First-principles data

We ran r2SCAN meta-GGA on hydrogen interstitial (H_i) in low-density amorphous InGaZnO4, density 5.24 g/cc (-1 charge state, H–Zn bond lengths 1.68 Å and 1.82 Å, shortest H···O distance 2.65 Å) (remark: a learned potential made the glass; this method's wavenumbers just missed their lab check) and found that its ω_max of H (harmonic) is 1425 cm⁻¹ and its Bader net charge on hydrogen is -0.44 e.